Relaxed structures from a DFT study of the aqueous cleavage of the Si-N bond of Si(NH2)3-N(SiH3)2 (a cluster model of silicon nitride) by F⁻ with NH4⁺; 3 further explicit waters, its parts already together

They can include metastable forms and fragments. Learned potentials proposed many of the starting structures.

An intermediate (1 F, 22 H, 5 N, 3 O and 3 Si atoms, singlet), relaxed in B3LYP-D4 in a continuum of water:
34
pbc="F F F"
N -2.379 0.061 -0.417
Si -0.532 -0.41 0.15
N 1.216 -1.234 0.609
N -0.328 -1.217 -1.651
N -0.791 0.205 1.846
Si -1.464 -0.764 3.09
Si -0.325 1.859 1.999
F -1.204 -1.952 0.595
N 2.507 -1.155 -2.462
O -1.145 2.311 -2.169
O 0.122 1.014 -0.382
O 2.644 1.317 -0.517
H -2.929 -0.73 -0.761
H -2.893 0.453 0.376
H 1.261 -1.417 1.614
H 1.985 -0.593 0.386
H -0.814 -0.662 -2.361
H 0.673 -1.242 -1.959
H -1.536 0.008 4.362
H -2.853 -1.227 2.807
H -0.657 -1.982 3.389
H -0.629 2.233 3.423
H -1.113 2.847 1.214
H 1.124 2.166 1.873
H 2.861 -0.342 -1.95
H -2.368 0.781 -1.149
H -0.694 -2.171 -1.721
H 2.675 -0.982 -3.455
H 1.615 1.229 -0.458
H -0.592 1.794 -1.465
H 3.094 -1.951 -2.202
H 1.414 -2.124 0.144
H 2.888 1.889 0.224
H -0.831 1.988 -3.025
